DFT results

With DFT-PBEsol, we obtain for tetragonal Y4RuAg3 (P4/mmm) a lowest zone-centre optic mode frequency (negative when imaginary) of 47.88 cm-1, an ab-plane electron-phonon resistivity at 300 K of 23.20 μΩ cm, a c-axis ρ_e-ph at 300 K of 19.27 μΩ cm, a total EPC strength λ of 0.342 and a 300 K electron mean free path of 6.455 nm.

Calculations on cubic RhPSe (P213) (pressure: 10 GPa) with hybrid DFT (HSE06) yield a lowest zone-centre optic mode frequency (negative when imaginary) of 154.7 cm-1.